| Formula | Space group | Case | Theory | Remark | Result |
|---|---|---|---|---|---|
| H/Si(110) at a coverage of one H on every top-layer Si atom | - | etch step (*Si)(*SiH)2SiH + HF(g) → (*SiH)2SiHF + *SiH (HF breaking the Si-Si back bond), periodic slab with a lateral area of 1.25 nm² | r2SCAN+rVV10 | - | length of the newly formed Si–F bond in the product 1.62 Å; length of the newly formed Si–H bond in the product 1.49 Å |
| polar Pca2₁ phase of HfO2 with 3.12 cat.% Sc and F on 1.56% of anion sites | - | no applied stress, Hf31ScO63F quasirandom supercell (one configuration), homogeneous reversal via polar-spacer layer interchange | r2SCAN | not checked against measurements; another path to the same state is lower | polarization switching barrier 71.4 meV per formula unit |
| Cu(hfac)2 adsorbed on Al-terminated θ-CuAl2(001) precovered with 1.6 CH3CH(CH2)CH3 per nm² | - | 1.83 nm² cell, hfac: hexafluoroacetylacetonate | RPBE//rev-vdW-DF2 | the same calculation in rev-vdW-DF2 missed its lab check on clean surfaces; the surface itself rearranges; an adsorbed state may be short-lived; it may split as it lands; the layer has a lower arrangement that the search missed | E_ad (negative = bound) -2.14 eV; adsorption energy penalty vs. the clean surface (positive = weaker binding) 1.14 eV |
| alpha-cristobalite SiO2(101) bearing 4.9 × 10¹⁴ F atoms/cm², after subsequent adsorption of 3.7 × 10¹⁴ HF molecules/cm² | - | lateral cell area of 1.63 nm² | r2SCAN+rVV10 | a rebuilt layer, which a real surface needn't reach; from a provisional projection | initial mean ICOHP of the Si–O back bonds that survive modification, for surface Si that ends up lifted and bonded to 1 added F -9.05 eV; mean ICOHP per surviving Si–O back bond on the modified surface (lifted surface Si bonded to 1 of the added F atoms) -9.12 eV |
| titanium cluster containing 6 atoms, supported on copper(100) | - | no reaction with the surface | PBEsol | the same calculation in r2SCAN+rVV10 missed its lab check; a larger cell may hold a lower, longer shape; rests on an intact structure that is metastable against reacting with the surface; its magnetic state differs between methods | energy of the heaped or upright form less the flat-lying form 0.25 eV |
| cubic BAs | F-43m | interstitial Cl, in the lowest form on its migration path | HSE06 | not checked against measurements | relaxation volume ΔV_rel of the +1 charge state, Fermi energy at the valence band edge 23.6 Å³; ΔV_rel (q = +1, E_F = E_C) 22.5 Å³ |
| the gas-phase ligand exchange Ir(acac)(CO)2 + AlCl3 → IrCl(CO)2 + Al(acac)Cl2 | - | acac: acetylacetonate | PW6B95-D3(BJ)//ωB97X-D3(BJ) | not checked against measurements | enthalpy of reaction at 298 K -55.3 kJ/mol |
| clean (110) surface of tungsten | - | O atom (in CO; bonded to C) of reacted Mo(CO)6 (split into C5MoO5 (on W) and CO (on W)), θ = 0.88 nm⁻² | r2SCAN ΔSCF on r2SCAN+rVV10 geometries | its lab check passed, but had no case like this; other products may be lower | oxygen 1s electron binding energy below the Fermi level after calibration against a single experimental peak 530.97 eV |
| melt-quenched amorphous InGaZnO4 (quench rate 270 K/ps) | - | O atom (bonded to 2 Ga and 2 Zn; 2.64 Å from the defect) at an O vacancy (charge 0; the missing O was bonded to 1 In, 1 Ga and 2 Zn; nearest metals In at 1.6 Å, Zn at 1.8 Å, Ga at 2.3 Å, Zn at 2.8 Å and Ga at 3.4 Å) | r2SCAN | such values missed their lab check; a learned potential made the glass | ¹⁷O NMR quadrupolar coupling parameter C_Q 2.28 MHz; η (EFG) 0.72 |
| gas-phase reaction HfCl3(OMe) → HfCl2(OMe) + Cl | - | - | a collision-limit estimate on PBE0-D3(BJ) | not checked against measurements | upper-limit estimate of log10(k_∞ / s⁻¹) at T = 200 °C -37.8; upper-limit estimate of log10(k_∞ / s⁻¹) at T = 300 °C -28.1; upper-limit estimate of log10(k_∞ / s⁻¹) at T = 400 °C -21.2 |
| polar o-phase (Pca21) ZrO2 (011) film with 12 layers of metal ions and vacuum on both sides | - | P ∥ c, 1×2 cell, 1 O²⁻ moved (P− face → P+ face) per 76 Å² | one-shot HSE06 on r2SCAN+rVV10 orbitals and geometries | this method missed its lab check; the k-mesh can miss a band edge | E_vac − E_VBM(bulk) at the positive polar surface 7.01 eV; E_vac − E_VBM(bulk) at the negative polar surface 7.09 eV |
| amorphous InZnO_x (In/Zn = 1/3) | - | In atom (bonded to 5 O and 1 H; to 6 O without the defect; 1.84 Å from the defect) at an O vacancy holding two H (charge 0; as two H on metals; the missing O was bonded to 2 In and 2 Zn; nearest metals Zn at 1.9 Å, Zn at 2.3 Å, In at 2.4 Å, In at 2.6 Å and Zn at 2.7 Å) | r2SCAN | not checked against measurements; a learned potential made the glass; includes a lasting rearrangement of the glass; with the core hole its sign may differ | initial-state ΔBE(In 1s) vs. the In mean in the defect-free film -0.48 eV; initial-state chemical shift of the In 1s XPS binding energy from the same atom's defect-free value -0.09 eV |
| bare TiN(100) | - | reaction Mo(NMe2)4 → C8H23MoN4* + H* (by C-H scission, on the surface's metal atoms; Mo(NMe2)4 = tetrakis(dimethylamido)molybdenum), 1.16 nm² cell, gas at 10 Pa | transition-state theory on rev-vdW-DF2//r2SCAN+rVV10 | this method missed its lab check on sticking probabilities; assumes that the H is carried off; crowded by its periodic images; other bonds change too; the path was followed in a higher electronic state | lg(r_net / s⁻¹) per site, competing pathways excluded, T = 150 °C 4.2; lg(r_net / s⁻¹) per site, competing pathways excluded, T = 250 °C 4.1; lg(r_net / s⁻¹) per site, competing pathways excluded, T = 350 °C 4.1; lg(r_net / s⁻¹) per site, competing pathways excluded, T = 450 °C 4.1 |
| gas-phase reaction [In(OtBu)3]2 → 2 In(OtBu)3 | - | - | r2SCAN-D4//PBE0-D3(BJ) | not checked against measurements | 298 K dissociation enthalpy 226.6 kJ/mol |
| CoSn-type InNi | - | (0001) single crystal, transport along [11-20], fully diffuse surface scattering (p = 0) | r2SCAN + a Boltzmann size-effect model | not checked against measurements; its bulk resistivity comes from a calculation that missed its lab check | thin-film resistivity at 295 K and 5 nm thickness 71.3 μΩ cm; thin-film resistivity at 295 K and 10 nm thickness 52.0 μΩ cm; thin-film resistivity at 295 K and 20 nm thickness 39.4 μΩ cm |
| wurtzite AlN with B on 4.17% of the cation sites | - | (0001) film at -2% biaxial strain, one quasi-random Al46B2N48 cell | r2SCAN+rVV10 | - | calculated density 3.393 g/cm3; effective frequency of polar phonons polarised perpendicular to c 711 cm⁻¹; effective polar-mode frequency along the c-axis 650 cm⁻¹ |
| elementary step cyclo[CH2CH2CH2CH2CH]* → cyclo[CH2CH2CH2CHCH]* + H* on the Mo(321) surface | - | - | RPBE//rev-vdW-DF2 | not checked against measurements | ΔE_rxn (species adsorbed separately) -0.29 eV |
| slab model of the monoclinic Hf0.5Zr0.5O2 (101) surface (P21/c, free-standing, 3 cation layers) | - | plane-by-plane Hf/Zr ordering, uncovered surfaces | r2SCAN+rVV10 | not checked against measurements; the film left that phase as it relaxed, and what it became depends on the search | average net cation charge from Bader analysis in cation layer 1, counted from the termination with the higher vacuum level 2.56 e; average net cation charge from Bader analysis in cation layer 2, counted from the termination with the higher vacuum level 2.59 e; average net cation charge from Bader analysis in cation layer 3, counted from the termination with the higher vacuum level 2.57 e |
| Ti2AlN | P63/mmc | interstitial Mo | r2SCAN | not checked against measurements; it pushes an atom of Al off its site | E_sol(Mo) vs. bulk Mo 3.18 eV |
| N impurity at the hcp Ru (20-21)[1-210] symmetric tilt GB | - | interstitial, 1.39 solute atoms/nm² | r2SCAN + Landauer transport | this method missed its lab check on pure metals' clean boundaries; may not be converged | change in specific resistance relative to the clean grain boundary 0.022 fΩ m²; resistance–area product (RA) 0.488 fΩ m²; mean probability of electron backscattering at the interface 42.3 %; Landauer G/A 0.8667 ×10¹⁵ S/m² |
| gas-phase ligand-exchange reaction WOCl4 + SiH(CH3)3 → WH(O)Cl3 + SiCl(CH3)3 | - | - | PW6B95-D3(BJ)//ωB97X-D3(BJ) | not checked against measurements | enthalpy of activation at 298 K (singlet pathway, from separated reactants) 43.3 kJ/mol |
| orthorhombic Si2CN4 | Aea2 | Al(Si), chemical potentials referenced to the elemental phases | HSE06 | a lower state may be missing; not checked against measurements | formation energy with the Fermi level at midgap -0.28 eV; ground-state defect charge for E_F − E_V = E_g/2 -1 e; energy of formation for net charge +1 with the electron chemical potential at the VBM 2.00 eV; energy of formation for net charge 0 with the electron chemical potential at the VBM 2.00 eV; energy of formation for net charge -1 with the electron chemical potential at the VBM 2.62 eV |
| amorphous multicomponent oxide with In, Ga and Zn cations in a mole ratio of 4:1:1 | - | O atom (neighbours Ga at 1.86 Å (which has 4 O), Zn at 2.14 Å (5 O), In at 2.24 Å (5 O), In at 2.27 Å (5 O); 3.03 Å from the defect) at an O vacancy (charge +1; the missing O was bonded to 3 In; nearest metals In at 1.8 Å, In at 2.3 Å, In at 2.7 Å, In at 3.8 Å and In at 3.9 Å) | HSE06 on r2SCAN geometries | not checked against measurements; a learned potential made the glass; it may ionize in a larger cell; this form is never the stable one in HSE06 | isotropic component of the ¹⁷O hyperfine tensor -91.0 MHz; ¹⁷O HFC tensor principal value of least magnitude -79.0 MHz; intermediate-magnitude principal value of the ¹⁷O hyperfine tensor -80.0 MHz; largest-magnitude principal value of the ¹⁷O hyperfine tensor -115 MHz |
| polar orthorhombic (Pca21) ZrO2 with Sr on 3.12% of the cation sites and compensating vacancies on 1.56% of the O sites | - | clamped to the polar phase's (111) plane at 0% biaxial strain, in its own lowest orientation, one quasi-random Zr31SrO63 cell | LDA | not checked against measurements | theoretical electronic band gap (counting any defect levels) 3.49 eV |